[r2SCAN] an N vacancy in a stack of amorphous HfO2 and amorphous SiO2 between TiN(001) electrodes with 1.7 more O per nm², in the electrode's outer plane at interface 1 (with the amorphous HfO2), at a site bonded to 5 Ti, 8.6×10¹³ per cm² (remark: one site in one model; not checked against measurements): formation energy at the electrode's Fermi level (against N2 molecules) = 2.95 eV
[PBEsol] interstitial O in a stack of amorphous SiO2 sandwiched between Mo(110) electrodes, with an excess of 1.8 O per nm², 1.4 Å from the outermost atomic plane of the electrode at interface 2, 8.9×10¹³ cm⁻² (remark: one site in one model; includes a wider rearrangement of the stack; not checked against measurements): formation energy at the electrode's Fermi level (against O2 molecules) = -3.83 eV
[PBEsol] N on O's site in a stack of amorphous HfO2 between TiN(001) electrodes, 2.4 Å from the electrode's outer plane at interface 1, at a site bonded to 2 Hf + 1 Ti, 8.6×10¹³ per cm² (remark: one site in one model; includes another atom's leaving its site; includes a wider rearrangement of the stack; not checked against measurements): formation energy at the electrode's Fermi level (against N2 molecules and O2 molecules) = 1.71 eV
[LAK] O_i in a supercell of m-ZrO2(010) between TiN(001) electrode slabs with an added 5.5 O per nm², monoclinic ZrO2 side of interface 1, 10.4 Å from the outer electrode plane, sheet density 9.2×10¹³ cm⁻² (remark: one site in one model; the defect moves or rebonds away from this site; a lone defect's would differ; only one void was searched; not checked against measurements): formation energy at the electrode's Fermi level (against O2 molecules) = -0.53 eV
[HSE06] Si replacing Hf in the Ti3AlC(001)/m-HfO2(001)/Ti3AlC(001) MIM stack, distance 2.9 Å to the electrode's outermost atomic plane, interface 1, bonds to 6 O, 7.5×10¹³ cm⁻² (remark: one site in one model; run without spin; a hybrid's energy for a metal is a doubtful reference; not checked against measurements): formation energy at the electrode's Fermi level (against Si and hcp Hf) = 2.92 eV
[PBEsol] F-for-O substitution in the amorphous HfO2 layer of an W(110)-electrode stack, N = 8.8×10¹³ cm⁻², 2.1 Å from the electrode's outermost plane at interface 1, site with 1 Hf and 3 W bonds (remark: one site in one model; the defect moves or rebonds away from this site; not checked against measurements): formation energy at the electrode's Fermi level (against F2 molecules and O2 molecules) = 0.32 eV
[LAK] interstitial H in a stack of monoclinic HfO2(001) sandwiched between TaN(001) electrodes, monoclinic HfO2 side of interface 1, 8.6 Å from the outer electrode plane, sheet density 7.5×10¹³ cm⁻² (remark: one site in one model; only one void was searched; not checked against measurements): formation energy at the electrode's Fermi level (against H2 molecules) = 0.08 eV
[r2SCAN] carbon in place of oxygen in a stack of (010)-oriented monoclinic HfO2 between (110)-oriented molybdenum electrodes with 5.6 additional oxygen atoms per square nanometer, in m-HfO2, 10.0 Å from the outermost atomic plane of the electrode at interface 1, coordinated by 3 Hf, 9.4×10¹³ cm⁻² (remark: one site in one model; includes a wider rearrangement of the stack; a lone defect's would differ; not checked against measurements): formation energy at the electrode's Fermi level (against graphite and O2 molecules) = 8.28 eV
[r2SCAN] substitutional La at the Al site in an amorphous Al2O3 stack between Mo(110) electrodes with 6.2 extra O/nm², in a-Al2O3, 9.1 Å from the outermost atomic plane of the electrode at interface 2, coordinated by 4 O, 8.9×10¹³ cm⁻² (remark: one site in one model; the defect moves or rebonds away from this site; includes a wider rearrangement of the stack; not checked against measurements): formation energy at the electrode's Fermi level (against double hcp La and fcc Al) = 1.17 eV
[LAK] Al in place of Hf in the TiN(111)/Hf0.5Zr0.5O2 (orthorhombic)/TiN(111) heterostructure with a surplus of 5.6 O per nm², sheet concentration 6.3×10¹³/cm², in orthorhombic Hf0.5Zr0.5O2 at a position bonded to 7 oxygen atoms, 3.1 Å off the electrode's outermost atomic layer at interface 1 (remark: one site in one model; not checked against measurements): formation energy at the electrode's Fermi level (against fcc Al and hcp Hf) = 0.69 eV
[r2SCAN] O vacancy in a stack of amorphous Ta2O5 sandwiched between TiN(001) electrodes, in a-Ta2O5, 3.9 Å from the outermost atomic plane of the electrode at interface 1, coordinated by 2 Ta, 8.6×10¹³ cm⁻² (remark: one site in one model; not checked against measurements): formation energy at the electrode's Fermi level (against O2 molecules) = 5.55 eV, scavenging energy to move this site's O into the electrode (negative if favourable) (on an inner site of the electrode's N, which is pushed towards the interface or into it) = 6.04 eV, scavenging energy to move this site's O into the electrode (negative if favourable) (in a vacancy of N that the electrode already has) = 0.83 eV, energy to move this site's O to the nearer interface (negative if favourable) = 2.16 eV
[r2SCAN] V_O defect in a stack of a-Al2O3 sandwiched between TiN(001) electrodes, with added O at an areal density of 5.2 nm⁻², N = 8.6×10¹³ cm⁻², 2.1 Å from the electrode's outermost plane at interface 2, site with 1 Al and 1 Ti bonds (remark: one site in one model; not checked against measurements): formation energy at the electrode's Fermi level (against O2 molecules) = 5.15 eV, scavenging energy to move this site's O into the electrode (negative if favourable) (between the electrode's inner atoms) = 6.65 eV, scavenging energy to move this site's O into the electrode (negative if favourable) (in a vacancy of N that the electrode already has) = 0.29 eV